r2SCAN+rVV10 run on (0001) hexagonal WSe2 surface (P63/mmc, No. 194) finished: surface formation energy = 0.2 J/m^2
r2SCAN meta-GGA run on (0001) hexagonal Al3BC surface (P63/mmc, No. 194) (remark: may be polar) finished: surface formation energy = 1.8 J/m^2